Task: estimate the r2SCAN+rVV10//rev-vdW-DF2 result for SiH₃I on a C54 TiSi₂(131) surface terminated by both Si and Ti atoms (indexed with a < b < c) (remark: the same calculation in rev-vdW-DF2 missed its lab check; some starts fell apart, so it may be short-lived).
Answer: adsorption energy E_ads (negative = bound) -1.78 eV and formation energy E_f with respect to gaseous SiH₄, HI and H₂ -2.47 eV